Calculated properties

Si(100)-(2×1), with one OH and one H on each dimer, and every OH on the same side of the row, then modified (OH replaced by Cl: 2.5 per nm²), recoil ejection of Cl from the surface, kick along the outward normal to the Cl atom, which has 1 Cl-Si bond to the surface and lies 0.16 Å below the highest atom, 1.18 nm² cell at 0 K by r²SCAN molecular dynamics (remark: this method missed its lab check on differences between elements' cohesive energies) => recoil energy at the ejection threshold 4.96 eV, ratio of threshold recoil energy to frozen-atom removal energy 1.21